We ran r²SCAN on ordered Mg0.5Hg0.5GeP2 (I-4, No. 82) (ε = +2.4% along [001], all other strain components zero) and found that its computed smallest valence-to-conduction band gap at the same k-point is 1.250 eV.
We ran PBEsol+D3(BJ) on silver tetrachloroaurate (AgAuCl4) (C2/m, No. 12) (keeping the AgAuBr4 lattice) and found that its computed smallest valence-to-conduction band gap at the same k-point is 1.085 eV.
When NaLuTe2 (P63/mmc) is calculated with CAM-B3LYP+SOC, the computed smallest valence-to-conduction band gap at the same k-point is 5.281 eV, the modulus of rigidity (Hill average) is 10.94 GPa, the aggregate Young's modulus Y (VRH) is 29.50 GPa, the elastic constant C11 is 70.27 GPa, the elastic constant C12 is 17.76 GPa and the elastic constant C13 is 14.25 GPa.
We ran LC-ωPBE on sodium hydroselenide (NaHSe) (P4/nmm, No. 129) (keeping the NaHS lattice) and found that its computed smallest valence-to-conduction band gap at the same k-point is 8.646 eV and its median of the energy distribution of optical transitions is 13.31 eV.
When Ba6SnO8 (Fm-3m, No. 225) ((001) plane strained biaxially by +3%) is calculated with SCAN0, the computed smallest valence-to-conduction band gap at the same k-point is 3.515 eV.
We ran HSE on Li2CuSbS4 (Pc, No. 7) ((001) plane strained biaxially by -1%) and found that its computed smallest valence-to-conduction band gap at the same k-point is 2.180 eV and its median of the energy distribution of optical transitions is 6.647 eV.
When CsTlCu2F4 (I222, No. 23) is calculated with HSE, the computed smallest valence-to-conduction band gap at the same k-point is 4.003 eV.
We ran r²SCAN on IrAsTe (Pca21) (-0.75% uniaxial strain along [010]) and found that its computed smallest valence-to-conduction band gap at the same k-point is 1.493 eV.